Calculated properties

Within r2SCAN on r2SCAN+rVV10 geometries, a free-standing HfO2 slab (parent phase: polar orthorhombic Pca21, orientation: (111), cation layers: 5) (ε_biaxial = +1.5%, 1 OH⁻(ads) on P+ and 1 H⁺(ads) on P− per cell of area 46 Å², polar axis ∥ [001]) (remark: not checked against measurements; sensitive to the arrangement of H) is found to have an electron potential energy in vacuum outside the positive polar surface minus that outside the negative one of 0.62 eV.